Relaxed structures from a DFT study of an ordered monolayer of the sulfonic acid C6H6O3S (R-SO3H → RSO3* + H*, R = phenyl, H* on a surface anion) on bare wurtzite ZnO(10-10)

They can include metastable forms, forms that only their symmetry keeps from distorting, and reference structures, such as a clean host or a free molecule. Many lattices were held, and may come from another functional. Learned potentials proposed many of the starting structures, and made any amorphous part.

A slab (12 C, 12 H, 30 O, 2 S and 24 Zn atoms), relaxed in rev-vdW-DF2 with the first 24 atoms held:
80
Lattice="-6.4513 5.1962 0 -3.2257 -5.1962 0 0 0 36" pbc="T T F"
O -4.84 -3.225 1
O -8.066 1.972 1
O -4.84 1.972 1
Zn -8.07 0.163 1.344
Zn -4.844 0.163 1.344
Zn -1.618 0.163 1.344
Zn -3.227 -2.618 1.815
Zn -6.453 2.578 1.815
Zn -3.227 2.578 1.815
O -6.457 -0.655 1.964
O -3.231 -0.655 1.964
O -6.457 4.541 1.964
O -3.223 -3.256 3.765
O -6.449 1.941 3.765
O -3.223 1.941 3.765
Zn -6.452 -0.017 3.878
Zn -3.227 -0.017 3.878
Zn -6.452 5.179 3.878
Zn -4.836 -2.64 4.675
Zn -8.061 2.556 4.675
Zn -4.836 2.556 4.675
O -8.065 -0.666 4.758
O -4.839 -0.666 4.758
O -1.613 -0.666 4.758
O -4.84 -3.245 6.601
Zn -8.061 -0.022 6.641
O -4.836 1.934 6.582
O -8.091 1.959 6.599
Zn -4.831 -0.051 6.661
Zn -1.608 -0.032 6.653
Zn -6.449 2.535 7.542
Zn -3.248 -2.627 7.602
O -6.466 -0.665 7.59
O -3.206 -0.646 7.618
Zn -3.235 2.542 7.586
O -6.437 4.531 7.61
O -6.471 1.901 9.418
O -3.278 -3.265 9.515
Zn -6.367 -0.096 9.492
Zn -3.279 -0.01 9.528
O -3.246 1.97 9.486
Zn -6.421 5.17 9.464
Zn -8.08 2.517 10.35
O -4.816 -0.658 10.433
O -1.596 -0.69 10.366
Zn -4.875 -2.56 10.541
O -8.056 -0.74 10.467
Zn -4.864 2.402 10.477
H -1.428 -0.433 11.348
H -7.941 -0.437 11.41
O -5.456 -3.282 12.291
O -5.355 1.944 12.333
O -7.79 2.299 12.282
O -0.798 -0.014 12.698
O -6.924 0.115 12.911
S -6.67 1.551 12.922
H -3.877 -0.351 13.076
S -4.627 -4.011 13.326
O -3.682 -3.162 14.01
C -3.702 -0.113 14.129
H -4.838 3.367 14.229
C -2.591 0.633 14.525
C -6.58 2.131 14.59
H -5.476 -1.121 14.797
C -5.573 3.025 14.96
C -4.603 -0.542 15.103
H -8.328 1.001 15.165
C -7.541 1.679 15.496
C -2.362 0.95 15.868
H -4.711 -3.654 16.138
C -5.528 3.461 16.286
C -4.388 -0.236 16.447
H -7.961 -1.049 16.597
C -3.269 0.508 16.831
C -7.49 2.139 16.81
H -5.104 -0.573 17.202
C -6.483 3.024 17.206
H -8.245 1.806 17.527
H -3.104 0.752 17.883
H -6.443 3.376 18.239

A slab (12 C, 12 H, 30 O, 2 S and 24 Zn atoms), relaxed in rev-vdW-DF2 with the first 24 atoms held:
80
Lattice="9.677 0 0 0 5.1962 0 0 0 36" pbc="T T F"
O 1.611 1.972 1
O 4.837 1.972 1
O 8.062 1.972 1
Zn 1.607 0.163 1.344
Zn 4.833 0.163 1.344
Zn 8.059 0.163 1.344
Zn 3.224 2.578 1.815
Zn 6.45 2.578 1.815
Zn 9.676 2.578 1.815
O 3.22 4.541 1.964
O 6.446 4.541 1.964
O 9.671 4.541 1.964
O 0.003 1.941 3.765
O 3.228 1.941 3.765
O 6.454 1.941 3.765
Zn -0.001 5.179 3.878
Zn 3.225 5.179 3.878
Zn 6.45 5.179 3.878
Zn 1.616 2.556 4.675
Zn 4.841 2.556 4.675
Zn 8.067 2.556 4.675
O 1.612 4.53 4.758
O 4.838 4.53 4.758
O 8.064 4.53 4.758
O 8.072 1.93 6.583
O 1.594 1.95 6.601
O 4.828 1.952 6.599
Zn 1.596 5.164 6.647
Zn 4.864 5.167 6.644
Zn 8.085 5.141 6.663
Zn 6.469 2.533 7.569
Zn 9.654 2.537 7.615
Zn 3.207 2.558 7.552
O 0.022 4.527 7.63
O 3.234 4.545 7.587
O 6.454 4.521 7.594
O 6.451 1.892 9.442
Zn 3.232 5.195 9.425
O 9.625 1.906 9.496
O 3.172 1.968 9.486
Zn 6.6 5.112 9.502
Zn 9.601 5.125 9.552
Zn 4.839 2.514 10.339
O 1.656 4.484 10.412
O 4.843 4.53 10.371
Zn 1.544 2.488 10.48
O 8.09 4.437 10.461
Zn 8.028 2.528 10.557
H 1.891 4.842 11.333
H 4.957 4.781 11.333
O 0.944 1.991 12.294
O 5.121 2.331 12.274
O 7.538 1.912 12.431
O 2.781 0.423 12.464
O 5.952 0.064 12.755
H 9.379 4.743 12.811
S 6.182 1.496 12.904
S 1.948 1.371 13.248
C 0.031 4.688 13.854
O 2.672 2.344 14.026
H 8.411 3.046 14.323
H 4.828 3.623 14.325
C 1.01 0.352 14.352
C 6.093 1.896 14.627
C 9.147 3.746 14.716
C 5.35 3 15.049
H 7.332 0.204 15.17
C 6.766 1.066 15.527
C 1.411 0.314 15.691
H 2.18 1.006 16.039
C 9.543 3.686 16.054
C 5.278 3.266 16.417
C 0.825 4.576 16.545
H 9.102 2.933 16.711
H 4.691 4.12 16.762
C 6.695 1.356 16.889
C 5.949 2.452 17.333
H 7.217 0.711 17.6
H 1.133 4.532 17.592
H 5.888 2.672 18.402

A slab (12 C, 12 H, 30 O, 2 S and 24 Zn atoms), relaxed in rev-vdW-DF2 with the first 24 atoms held:
80
Lattice="-6.4513 5.1962 0 -3.2257 -5.1962 0 0 0 36" pbc="T T F"
O -4.84 -3.225 1
O -8.066 1.972 1
O -4.84 1.972 1
Zn -8.07 0.163 1.344
Zn -4.844 0.163 1.344
Zn -1.618 0.163 1.344
Zn -3.227 -2.618 1.815
Zn -6.453 2.578 1.815
Zn -3.227 2.578 1.815
O -6.457 -0.655 1.964
O -3.231 -0.655 1.964
O -6.457 4.541 1.964
O -3.223 -3.256 3.765
O -6.449 1.941 3.765
O -3.223 1.941 3.765
Zn -6.452 -0.017 3.878
Zn -3.227 -0.017 3.878
Zn -6.452 5.179 3.878
Zn -4.836 -2.64 4.675
Zn -8.061 2.556 4.675
Zn -4.836 2.556 4.675
O -8.065 -0.666 4.758
O -4.839 -0.666 4.758
O -1.613 -0.666 4.758
O -4.844 -3.252 6.596
Zn -8.065 -0.021 6.641
Zn -4.848 -0.029 6.642
O -4.849 1.948 6.59
O -8.036 1.96 6.606
Zn -1.612 -0.046 6.66
Zn -3.218 -2.635 7.552
O -6.457 -0.659 7.613
O -3.25 -0.647 7.6
Zn -6.428 2.539 7.636
Zn -3.242 2.54 7.574
O -6.432 4.525 7.589
O -3.196 -3.279 9.431
Zn -0.062 -0.064 9.48
Zn -6.475 -0.028 9.461
Zn -3.183 -0.01 9.494
O -6.4 1.924 9.549
O -3.28 1.981 9.474
Zn -4.822 -2.763 10.374
Zn -1.631 -2.545 10.427
O -4.856 -0.729 10.429
O -1.628 -0.657 10.372
O -8.066 -0.738 10.455
Zn -4.833 2.455 10.701
H -8.123 -0.24 11.31
H -4.863 -0.415 11.367
O -8.205 1.473 12.096
O -3.796 1.342 12.165
O -4.674 -3.185 12.305
O -6.112 2.642 12.525
O -6.308 0.182 12.903
S -6.948 1.492 12.933
S -2.55 1.252 12.975
O -2.234 -0.108 13.34
H -4.245 -1.882 14.359
C -2.82 2.12 14.501
H -7.094 3.91 14.512
C -7.486 1.79 14.594
H -7.959 -0.302 14.898
H -4.653 1.031 14.862
C -5.103 -2.162 14.975
C -7.456 3.082 15.12
C -7.968 0.702 15.33
C -3.934 1.751 15.261
C -5.282 -1.622 16.252
C -1.487 -1.907 16.413
C -4.104 2.307 16.529
H -4.549 -0.909 16.638
C -8.439 0.926 16.623
H -1.492 -0.895 16.826
C -6.385 -1.986 17.027
H -4.98 2.035 17.124
C -1.978 -2.98 17.162
H -8.813 0.086 17.211
H -6.515 -1.554 18.023
H -2.36 -2.81 18.171

A slab (12 C, 12 H, 30 O, 2 S and 24 Zn atoms), relaxed in rev-vdW-DF2 with the first 24 atoms held:
80
Lattice="9.677 0 0 0 5.1962 0 0 0 36" pbc="T T F"
O 1.611 1.972 1
O 4.837 1.972 1
O 8.062 1.972 1
Zn 1.607 0.163 1.344
Zn 4.833 0.163 1.344
Zn 8.059 0.163 1.344
Zn 3.224 2.578 1.815
Zn 6.45 2.578 1.815
Zn 9.676 2.578 1.815
O 3.22 4.541 1.964
O 6.446 4.541 1.964
O 9.671 4.541 1.964
O 0.003 1.941 3.765
O 3.228 1.941 3.765
O 6.454 1.941 3.765
Zn -0.001 5.179 3.878
Zn 3.225 5.179 3.878
Zn 6.45 5.179 3.878
Zn 1.616 2.556 4.675
Zn 4.841 2.556 4.675
Zn 8.067 2.556 4.675
O 1.612 4.53 4.758
O 4.838 4.53 4.758
O 8.064 4.53 4.758
O 1.63 1.947 6.591
O 4.816 1.938 6.605
O 8.081 1.961 6.603
Zn 1.642 5.165 6.641
Zn 8.057 5.177 6.636
Zn 4.817 5.146 6.663
Zn 3.215 2.526 7.644
Zn 0.033 2.56 7.565
Zn 6.439 2.552 7.551
O 0.005 4.547 7.577
O 3.209 4.519 7.633
O 6.462 4.536 7.579
Zn 0.033 0.02 9.399
O 6.467 1.918 9.448
O 3.182 1.891 9.533
O 0.084 1.983 9.483
Zn 3.314 5.114 9.55
Zn 6.346 5.143 9.477
Zn 8.078 2.516 10.318
O 8.08 4.52 10.341
O 1.566 4.487 10.43
O 4.864 4.454 10.413
Zn 4.849 2.547 10.453
Zn 1.674 2.473 10.689
H 8.127 4.726 11.325
H 1.519 4.889 11.333
O 0.725 1.2 12.181
O 4.9 1.85 12.327
O 8.199 2.256 12.324
O 2.771 3.04 12.411
S 9.099 1.217 12.893
O 8.484 5.082 12.901
H 5.731 4.315 13.058
S 3.736 2.215 13.202
O 3.149 1.081 13.875
C 5.378 4.238 14.089
C 4.397 3.309 14.436
C 9.374 1.641 14.584
H 8.014 3.321 14.56
H 1.11 0.013 14.836
H 6.627 0.639 14.811
C 5.87 5.094 15.075
C 8.674 2.699 15.165
C 0.562 0.823 15.319
C 3.892 3.226 15.736
H 3.131 2.48 15.972
C 5.378 5.025 16.38
C 8.844 2.94 16.53
C 0.726 1.086 16.678
C 4.39 4.093 16.71
H 8.299 3.764 16.997
H 5.761 0.515 17.14
H 1.404 0.46 17.264
C 0.028 2.138 17.282
H 4.006 4.035 17.732
H 0.158 2.333 18.349

A slab (6 C, 6 H, 19 O, 1 S and 16 Zn atoms), relaxed in rev-vdW-DF2 with the first 16 atoms held:
48
Lattice="-3.2257 5.1962 0 -3.2257 -5.1962 0 0 0 36" pbc="T T F"
O -4.84 1.972 1
O -1.615 1.972 1
Zn -4.844 0.163 1.344
Zn -1.618 0.163 1.344
Zn -3.227 -2.618 1.815
Zn -3.227 2.578 1.815
O -3.231 -0.655 1.964
O -3.231 4.541 1.964
O -3.223 -3.255 3.765
O -3.223 1.941 3.765
Zn -3.227 -0.017 3.878
Zn -3.227 5.179 3.878
Zn -4.836 2.556 4.675
Zn -1.61 2.556 4.675
O -4.839 -0.666 4.758
O -1.613 -0.666 4.758
Zn -1.609 -0.026 6.648
O -4.825 1.935 6.59
O -1.617 1.956 6.595
Zn -4.844 -0.05 6.658
Zn -3.215 -2.632 7.542
O -3.213 -0.643 7.613
Zn -3.226 2.531 7.599
O -3.242 4.519 7.604
O -3.213 -3.265 9.413
Zn -3.303 -0.06 9.515
Zn -6.386 -0.044 9.487
O -3.213 1.926 9.522
Zn -4.801 -2.576 10.405
O -4.856 -0.677 10.441
O -1.612 -0.719 10.459
Zn -4.849 2.436 10.458
H -1.591 -0.315 11.358
O -1.186 1.666 12.148
O -5.183 1.83 12.316
H -5.761 -0.787 12.711
S -3.246 -3.231 13.07
C -2.979 4.521 13.706
O -3.374 -1.984 13.781
C -3.309 -4.601 14.185
H -2.969 2.418 14.163
C -3.198 3.419 14.532
C -0.591 0.796 15.47
H -4.059 -3.391 15.807
C -3.719 3.598 15.815
C -0.788 -0.317 16.289
H -3.899 2.727 16.45
H -1.186 -0.183 17.297

A slab (6 C, 6 H, 19 O, 1 S and 16 Zn atoms), relaxed in rev-vdW-DF2 with the first 16 atoms held:
48
Lattice="6.4513 0 0 0 5.1962 0 0 0 36" pbc="T T F"
O 1.611 1.972 1
O 4.837 1.972 1
Zn 1.607 0.163 1.344
Zn 4.833 0.163 1.344
Zn 3.224 2.578 1.815
Zn 6.45 2.578 1.815
O 3.22 4.541 1.964
O 6.446 4.541 1.964
O 0.003 1.941 3.765
O 3.228 1.941 3.765
Zn 3.225 5.179 3.878
Zn 6.45 5.179 3.878
Zn 1.616 2.556 4.675
Zn 4.841 2.556 4.675
O 1.612 4.53 4.758
O 4.838 4.53 4.758
O 1.628 1.937 6.591
O 4.816 1.949 6.595
Zn 1.637 5.147 6.658
Zn 4.833 5.163 6.654
Zn 0.001 2.542 7.536
Zn 3.215 2.55 7.602
O 0.001 4.528 7.578
O 3.245 4.539 7.644
O 6.442 1.91 9.418
O 3.191 1.931 9.522
Zn 0.12 5.132 9.465
Zn 3.145 5.145 9.557
Zn 4.84 2.515 10.342
O 4.871 4.526 10.427
Zn 1.558 2.582 10.47
O 1.611 4.481 10.452
H 5.034 4.743 11.385
O 1.092 1.841 12.324
O 5.102 2.226 12.305
O 5.96 0.031 12.923
S 6.237 1.462 12.914
H 1.422 3.453 14.202
C 6.302 2.027 14.593
C 0.747 3.035 14.951
H 4.725 0.683 15.206
C 5.406 1.479 15.515
C 0.744 3.499 16.267
H 1.439 4.29 16.56
C 5.41 1.958 16.825
C 6.303 2.966 17.2
H 4.714 1.539 17.556
H 6.3 3.34 18.226

A slab (6 C, 6 H, 19 O, 1 S and 16 Zn atoms), relaxed in rev-vdW-DF2 with the first 16 atoms held:
48
Lattice="-3.2257 5.1962 0 -3.2257 -5.1962 0 0 0 36" pbc="T T F"
O -4.84 1.972 1
O -1.615 1.972 1
Zn -4.844 0.163 1.344
Zn -1.618 0.163 1.344
Zn -3.227 -2.618 1.815
Zn -3.227 2.578 1.815
O -3.231 -0.655 1.964
O -3.231 4.541 1.964
O -3.223 -3.255 3.765
O -3.223 1.941 3.765
Zn -3.227 -0.017 3.878
Zn -3.227 5.179 3.878
Zn -4.836 2.556 4.675
Zn -1.61 2.556 4.675
O -4.839 -0.666 4.758
O -1.613 -0.666 4.758
Zn -1.615 -0.026 6.647
O -4.842 1.939 6.596
O -1.601 1.956 6.598
Zn -4.832 -0.046 6.654
Zn -3.218 -2.665 7.603
O -3.211 -0.677 7.597
Zn -3.225 2.564 7.552
O -3.235 4.554 7.61
O -3.203 1.932 9.426
O -3.217 -3.258 9.533
Zn -6.376 -0.051 9.508
Zn -3.286 -0.049 9.477
Zn -4.85 -2.546 10.428
O -1.611 -0.727 10.431
O -4.823 -0.649 10.45
Zn -4.797 2.434 10.457
H -1.644 -0.294 11.317
O -1.944 1.533 12.104
O -4.354 2.072 12.37
S -3.126 1.552 13.042
O -3.293 0.266 13.675
H -1.482 -1.511 14.219
C -2.746 2.76 14.283
H -3.938 -3.151 14.489
C -3.73 3.658 14.704
C -4.701 -2.464 14.865
C -3.431 4.532 15.752
C -4.42 -1.584 15.907
H -0.965 0.045 16.087
H -3.425 -1.581 16.358
C -5.397 -0.69 16.355
H -5.169 0.003 17.167

A slab (12 C, 12 H, 46 O, 2 S and 40 Zn atoms), relaxed in rev-vdW-DF2 with the first 40 atoms held:
112
Lattice="-12.9026 5.1962 0 -3.2257 -5.1962 0 0 0 36" pbc="T T F"
O -8.066 -3.225 1
O -4.84 -3.225 1
O -14.517 1.971 1
O -11.291 1.972 1
O -8.066 1.972 1
Zn -14.521 0.163 1.344
Zn -11.295 0.163 1.344
Zn -8.07 0.163 1.344
Zn -4.844 0.163 1.344
Zn -1.618 0.163 1.344
Zn -6.453 -2.618 1.815
Zn -3.227 -2.618 1.815
Zn -12.904 2.578 1.815
Zn -9.678 2.578 1.815
Zn -6.453 2.578 1.815
O -12.908 -0.656 1.964
O -9.682 -0.656 1.964
O -6.457 -0.656 1.964
O -3.231 -0.656 1.964
O -12.908 4.541 1.964
O -6.449 -3.256 3.765
O -3.223 -3.256 3.765
O -12.9 1.941 3.765
O -9.674 1.941 3.765
O -6.449 1.941 3.765
Zn -12.903 -0.017 3.878
Zn -9.678 -0.017 3.878
Zn -6.452 -0.017 3.878
Zn -3.227 -0.017 3.878
Zn -12.903 5.179 3.878
Zn -8.061 -2.64 4.675
Zn -4.836 -2.64 4.675
Zn -14.513 2.556 4.675
Zn -11.287 2.556 4.675
Zn -8.061 2.556 4.675
O -11.29 -0.666 4.758
O -8.065 -0.666 4.758
O -4.839 -0.666 4.758
O -1.613 -0.666 4.758
O -11.29 4.53 4.758
O -4.81 -3.26 6.591
O -8.049 -3.242 6.59
Zn -14.513 -0.017 6.645
Zn -4.818 -0.028 6.646
O -11.303 1.932 6.586
O -14.527 1.963 6.603
O -8.063 1.955 6.612
Zn -11.288 -0.056 6.662
Zn -8.069 -0.036 6.662
Zn -1.613 -0.046 6.653
Zn -6.423 -2.63 7.538
Zn -12.905 2.58 7.547
Zn -6.428 2.577 7.548
Zn -3.228 -2.66 7.623
O -12.92 -0.681 7.598
O -3.226 -0.673 7.612
O -9.677 -0.639 7.631
O -6.428 -0.646 7.585
Zn -9.704 2.526 7.562
O -12.889 4.567 7.623
O -6.405 -3.256 9.414
O -12.917 1.952 9.422
Zn -6.517 -0.052 9.477
Zn -12.832 -0.017 9.465
Zn -3.122 -0.036 9.491
Zn -0.076 -0.034 9.522
O -9.713 1.936 9.506
O -6.424 1.922 9.47
O -3.232 -3.241 9.564
Zn -9.659 -0.07 9.618
Zn -8.056 2.702 10.143
Zn -8.023 -2.569 10.345
Zn -1.588 -2.553 10.45
O -8.036 -0.675 10.424
O -4.815 -0.669 10.424
Zn -11.332 2.475 10.449
O -11.279 4.496 10.423
Zn -4.865 -2.707 10.502
O -1.607 -0.654 10.491
O -11.311 -0.649 10.459
H -14.455 -0.265 11.309
H -4.788 -0.239 11.312
O -14.112 1.484 12.1
O -4.434 1.605 12.087
O -5.313 -2.9 12.443
O -11.715 2.073 12.356
H -9.284 -1.865 13.006
S -6.658 -3.074 13.087
S -12.952 1.607 13.059
C -8.577 -1.13 13.396
C -7.22 -1.445 13.517
H -10.077 0.393 13.645
C -9.02 0.141 13.758
O -12.759 0.385 13.803
C -6.301 -0.515 14.01
H -5.24 -0.763 14.095
H -2.565 -2.848 14.22
C -13.377 2.924 14.159
H -11.357 3.712 14.236
C -8.11 1.081 14.251
O -3.377 1.305 14.273
C -6.758 0.749 14.385
H -8.458 2.077 14.535
C -1.797 -2.174 14.607
C -12.379 3.79 14.611
H -6.044 1.473 14.78
C -2.114 -1.187 15.537
C -12.717 4.77 15.545
H -3.145 -1.077 15.88
H -15.17 0.258 15.903
C -1.126 -0.317 16.006
H -1.39 0.464 16.722

A slab (12 C, 12 H, 46 O, 2 S and 40 Zn atoms), relaxed in rev-vdW-DF2 with the first 40 atoms held:
112
Lattice="3.2257 10.3924 0 -6.4513 5.1962 0 0 0 36" pbc="T T F"
O -1.615 1.972 1
O -4.84 7.168 1
O -1.615 7.168 1
O 1.611 7.168 1
O -1.615 12.364 1
Zn -4.844 5.359 1.344
Zn -1.618 5.359 1.344
Zn 1.607 5.359 1.344
Zn -1.618 10.555 1.344
Zn 1.607 10.555 1.344
Zn -0.001 2.578 1.815
Zn -3.227 7.774 1.815
Zn -0.001 7.774 1.815
Zn -3.227 12.97 1.815
Zn -0.001 12.97 1.815
O -3.231 4.541 1.964
O -0.005 4.541 1.964
O -3.231 9.737 1.964
O -0.005 9.737 1.964
O -3.231 14.933 1.964
O 0.003 1.941 3.765
O -3.223 7.137 3.765
O 0.003 7.137 3.765
O -3.223 12.333 3.765
O 0.003 12.333 3.765
Zn -3.227 5.179 3.878
Zn -0.001 5.179 3.878
Zn -3.227 10.376 3.878
Zn -0.001 10.376 3.878
Zn -3.227 15.572 3.878
Zn -1.61 2.556 4.675
Zn -4.836 7.752 4.675
Zn -1.61 7.752 4.675
Zn 1.616 7.752 4.675
Zn -1.61 12.948 4.675
O -4.839 4.53 4.758
O -1.613 4.53 4.758
O -4.839 9.726 4.758
O -1.613 9.726 4.758
O 1.612 9.726 4.758
O -1.596 1.941 6.593
Zn -1.609 5.164 6.649
O -4.853 7.149 6.592
O -1.609 7.144 6.594
O 1.632 7.143 6.62
Zn -1.629 10.373 6.638
O -1.627 12.35 6.596
Zn -4.847 5.163 6.653
Zn 1.641 10.345 6.663
Zn -4.844 10.352 6.653
Zn -3.234 7.758 7.545
O -0.017 9.716 7.546
Zn 0.006 12.965 7.525
Zn 0 2.535 7.608
O -0.011 4.534 7.616
O -3.218 4.552 7.595
Zn 0.002 7.739 7.565
O -3.223 9.745 7.609
Zn -3.21 12.961 7.619
O -3.208 14.941 7.635
O -3.259 7.132 9.425
Zn 0.054 10.37 9.403
O 0.005 12.338 9.403
O 0.009 1.947 9.53
Zn 0.087 5.148 9.501
Zn -3.362 5.157 9.483
O 0.004 7.139 9.511
Zn -3.339 10.342 9.506
O -3.201 12.312 9.553
Zn -3.162 15.52 9.613
Zn 1.631 7.9 10.325
O 1.595 9.778 10.333
Zn -1.632 2.478 10.41
O -1.629 4.53 10.407
Zn -1.646 7.673 10.381
O -1.614 9.671 10.365
O -4.812 4.47 10.506
Zn -4.839 7.83 10.451
O -4.856 9.742 10.482
Zn -1.554 12.967 10.451
H -1.68 4.86 11.331
H -1.568 10.08 11.263
O -0.992 11.697 12.117
O -2.06 6.896 12.217
O -4.502 7.126 12.347
O -2.024 2.376 12.379
S -3.212 7.522 12.98
S 0.194 11.865 13.029
H 0.318 6.945 13.104
C 2.308 7.812 13.12
C 0.904 7.868 13.107
O -3.037 8.952 13.148
C 0.247 9.104 13.144
C 1.006 10.274 13.139
H -3.634 12.039 13.117
H -0.236 0.765 13.193
H -0.843 9.151 13.165
C 2.403 10.236 13.194
C -3.403 14.195 13.2
H -2.313 14.161 13.243
H -3.28 4.727 13.735
O -0.173 12.31 14.351
C -3.237 5.339 14.639
C -3.186 6.734 14.56
H -3.074 8.622 15.597
C -3.118 7.537 15.7
C -3.224 4.738 15.896
H -3.261 3.65 15.96
C -3.161 5.529 17.048
C -3.107 6.92 16.951
H -3.055 7.533 17.853
H -3.152 5.052 18.03

A slab (12 C, 12 H, 46 O, 2 S and 40 Zn atoms), relaxed in rev-vdW-DF2 with the first 40 atoms held:
112
Lattice="3.2257 10.3924 0 -6.4513 5.1962 0 0 0 36" pbc="T T F"
O -1.615 1.972 1
O -4.84 7.168 1
O -1.615 7.168 1
O 1.611 7.168 1
O -1.615 12.364 1
Zn -4.844 5.359 1.344
Zn -1.618 5.359 1.344
Zn 1.607 5.359 1.344
Zn -1.618 10.555 1.344
Zn 1.607 10.555 1.344
Zn -0.001 2.578 1.815
Zn -3.227 7.774 1.815
Zn -0.001 7.774 1.815
Zn -3.227 12.97 1.815
Zn -0.001 12.97 1.815
O -3.231 4.541 1.964
O -0.005 4.541 1.964
O -3.231 9.737 1.964
O -0.005 9.737 1.964
O -3.231 14.933 1.964
O 0.003 1.941 3.765
O -3.223 7.137 3.765
O 0.003 7.137 3.765
O -3.223 12.333 3.765
O 0.003 12.333 3.765
Zn -3.227 5.179 3.878
Zn -0.001 5.179 3.878
Zn -3.227 10.376 3.878
Zn -0.001 10.376 3.878
Zn -3.227 15.572 3.878
Zn -1.61 2.556 4.675
Zn -4.836 7.752 4.675
Zn -1.61 7.752 4.675
Zn 1.616 7.752 4.675
Zn -1.61 12.948 4.675
O -4.839 4.53 4.758
O -1.613 4.53 4.758
O -4.839 9.726 4.758
O -1.613 9.726 4.758
O 1.612 9.726 4.758
O -1.593 1.93 6.588
Zn -4.849 5.167 6.648
O -4.844 7.148 6.588
O -1.594 7.146 6.595
O 1.602 7.153 6.62
O -1.641 12.333 6.589
Zn -1.593 5.162 6.655
Zn 1.596 5.167 6.658
Zn 1.61 10.332 6.658
Zn -1.599 10.35 6.654
Zn -3.219 7.778 7.522
Zn -0.007 12.934 7.498
Zn 0.01 2.579 7.564
O -3.229 4.524 7.564
O 0 4.56 7.647
Zn -0.007 7.725 7.635
O -0.004 9.717 7.621
O -3.222 9.762 7.598
Zn -3.235 12.933 7.604
O -3.218 14.92 7.611
Zn -3.14 5.189 9.428
O -3.242 7.15 9.393
O 0.001 12.302 9.392
O -0.015 1.93 9.479
Zn -3.315 10.338 9.496
Zn 0.092 10.321 9.525
Zn 3.12 10.351 9.499
O -3.226 12.334 9.543
Zn 0.02 5.143 9.628
O -0.026 7.152 9.575
Zn -1.647 2.726 10.165
O -4.832 4.521 10.338
Zn -4.843 7.815 10.379
O -1.613 9.709 10.402
Zn -1.575 12.913 10.394
O -1.641 4.574 10.462
Zn -1.692 7.689 10.457
Zn 1.605 7.817 10.489
O -4.825 9.71 10.48
O 1.625 9.719 10.493
H -4.763 4.938 11.234
H -1.633 10.026 11.364
O -4.572 6.616 12.025
O -0.823 12.728 12.215
O -2.305 7.515 12.383
H -4.076 10.878 12.379
H 0.073 6.599 12.516
C 0.919 7.224 12.822
C -4.231 11.888 12.769
O -1.697 10.54 12.884
S -3.514 6.939 13.055
H 0.233 2.768 13.213
S -1.53 11.943 13.301
C -3.175 12.632 13.313
C 0.697 8.484 13.4
H -0.313 8.892 13.446
C 0.856 3.331 13.909
O -3.217 5.817 13.908
C 1.768 9.221 13.907
C -3.386 13.895 13.874
C -4.227 8.254 14.016
H 1.585 10.206 14.343
H -2.543 14.453 14.291
H -0.774 4.549 14.623
O -0.916 12.142 14.588
C 0.293 4.327 14.71
C -3.415 8.954 14.912
H -2.348 8.736 14.98
C 1.099 5.035 15.604
C -3.987 9.95 15.703
H 0.66 5.82 16.225
H -3.356 10.515 16.392
